First-principles data

reaction HCOOH* → HCO* + OH* on Rh(211) precovered with 1.7 hfac per nm², 1.78 nm² cell, hfac: hexafluoroacetylacetonate; harmonic transition-state theory on r2SCAN+rVV10//rev-vdW-DF2 (remark: the same calculation in rev-vdW-DF2 missed its lab check on clean surfaces' barriers; the layer has a lower arrangement that the search missed; the search may have missed a lower arrangement of the layer; the slab's lower magnetic state isn't used); log10 k_fwd (s⁻¹) at 200 °C 4.7; log10 k_fwd (s⁻¹) at 300 °C 6.1; log10 k_fwd (s⁻¹) at 400 °C 7.0; log10 of the reverse reaction rate per site in s⁻¹ at unit coverages and 300 °C 1.1